Q: What does GGA-PBE give for Sn5S2Se3 [R-3m] (-3% uniaxial strain along [100])?
A: The calculated band gap is 0.00 eV.

Task: estimate the HSE06@PBE result for CdZn2S3 [P3m1] (+1.6% biaxial strain in the (0001) plane, other dimensions held).
Answer: calculated band gap 2.46 eV